DFT results

| crystal | space group | case | theory | remark | defect formation enthalpy ΔH<sub>f</sub> [eV] |
|---|---|---|---|---|---|
| Fe<sub>2</sub>RhPd<sub>9</sub> | P4/mmm | neutral Pd-site vacancy (V<sub>Pd</sub>) (site 1 of 4), supercell size: 48 atoms, reference: pure elements | PBEsol | - | 1.75 |
| In6AlP5Sb2 | R3m | neutral In vacancy (site 1 of 6), 42-atom cell, from the pure elements | LDA | doubtful: it includes the strain energy of another functional's geometry | 1.96 |
| AlB2-type BaGa<sub>2</sub> | - | neutral Ba-site vacancy (V<sub>Ba</sub>), supercell of 24 atoms, under barium-rich conditions | r²SCAN | - | 3.29 |
| La6RuPt2Pd | R3 | neutral Pt vacancy (next to 6 La and 1 Ru), 30-atom cell, from the pure elements | HSE06 | doubtful: it includes the strain energy of another functional's geometry | 2.49 |
| Ge<sub>2</sub>C | I4<sub>1</sub>/amd | neutral O interstitial (O<sub>i</sub>), supercell of 30 atoms, under carbon-rich conditions | r²SCAN | - | -1.64 |
| V<sub>3</sub>PdCu | I4mm | neutral Cu on the Pd site (Cu<sub>Pd</sub>), supercell size: 25 atoms, reference: pure elements | PBEsol | - | 0.69 |
| BaPd<sub>4</sub>SnP<sub>2</sub> | P4/mmm | neutral P-site vacancy (V<sub>P</sub>), supercell size: 32 atoms, reference: pure elements | r²SCAN+SOC | doubtful: it includes the strain energy of another functional's geometry | 1.65 |
| TaNb<sub>4</sub>CN<sub>4</sub> | I4mm | neutral N-site vacancy (V<sub>N</sub>) (site 3 of 4), supercell size: 50 atoms, reference: pure elements | HSE06 | doubtful: it includes the strain energy of another functional's geometry | 1.26 |
| ZrTa2NbN4 | P-6m2 | neutral H interstitial, 32-atom cell, from the pure elements | r²SCAN+D3(BJ)-ATM | - | 0.60 |
| Si9C | I-4 | neutral Si vacancy (site 1 of 3), 30-atom cell, Si-rich | LDA | doubtful: it includes the strain energy of another functional's geometry | 3.28 |
| Ir3PtNi4Si8 | Pm | neutral Ni vacancy (site 2 of 4), 32-atom cell, from the pure elements | HSE06 | doubtful: it includes the strain energy of another functional's geometry | 2.71 |
| Cd<sub>2</sub>HgSeTe<sub>2</sub> | C2 | neutral Hg on the Te site (Hg<sub>Te</sub>), supercell size: 24 atoms, reference: pure elements | HSE06 | doubtful: it includes the strain energy of another functional's geometry | 1.81 |
| RuPtNiAl<sub>3</sub> | P4mm | neutral Ni on the Pt site (Ni<sub>Pt</sub>), supercell size: 24 atoms, reference: pure elements | SevenNet-l3i5 (machine-learned potential) | - | 0.82 |
| MgNi | P6<sub>3</sub>/mmc | neutral C interstitial (C<sub>i</sub>), supercell of 36 atoms, under nickel-rich conditions | LDA | doubtful: it includes the strain energy of another functional's geometry | 0.68 |
| TiCo4Cu | F-43m | neutral Ti-on-Cu antisite, 24-atom cell, from the pure elements | LDA | doubtful: it includes the strain energy of another functional's geometry | -1.87 |
| Ta3Cr8Ga | P3m1 | neutral Ta vacancy (next to 12 Cr, 3 Ga and 1 Ta), 36-atom cell, from the pure elements | MACE-MPA-0 (machine-learned potential) | - | 3.64 |
| Cu<sub>8</sub>P | I4/mmm | neutral P on the Cu site (P<sub>Cu</sub>) (next to 10 Cu and 2 P), supercell of 27 atoms, under phosphorus-rich conditions | BEEF-vdW | doubtful: it includes the strain energy of another functional's geometry | 0.53 |
| Y<sub>2</sub>LuScO<sub>6</sub> | P-6m2 | neutral Y self-interstitial (Y<sub>i</sub>), supercell size: 30 atoms, reference: pure elements | r²SCAN | - | 3.70 |
| Ta<sub>7</sub>WC<sub>4</sub> | Pm | neutral Ta-site vacancy (V<sub>Ta</sub>) (site 3 of 7), supercell size: 24 atoms, reference: pure elements | rMS-RPBEl | doubtful: it includes the strain energy of another functional's geometry | 5.30 |
| Zr5Cu3 | P4/mmm | neutral Zr vacancy (site 1 of 3), 32-atom cell, Zr-rich | PBEsol | - | 2.08 |
| SrRhGe<sub>2</sub>Si | I4mm | neutral Rh-site vacancy (V<sub>Rh</sub>), supercell size: 45 atoms, reference: pure elements | HSE06 | doubtful: it includes the strain energy of another functional's geometry | 2.82 |
| In<sub>3</sub>GaN<sub>2</sub>As<sub>2</sub> | Amm2 | neutral In-site vacancy (V<sub>In</sub>) (site 1 of 2), supercell size: 32 atoms, reference: pure elements | r²SCAN+SOC | doubtful: it includes the strain energy of another functional's geometry | 3.08 |
| YInGeS<sub>4</sub> | P2<sub>1</sub> | neutral In-site vacancy (V<sub>In</sub>), supercell size: 28 atoms, reference: pure elements | r²SCAN | doubtful: it includes the strain energy of another functional's geometry | 1.09 |
| CaRh<sub>3</sub>Sn<sub>2</sub> | P6mm | neutral Rh-site vacancy (V<sub>Rh</sub>), supercell size: 36 atoms, reference: pure elements | r²SCAN | - | 1.16 |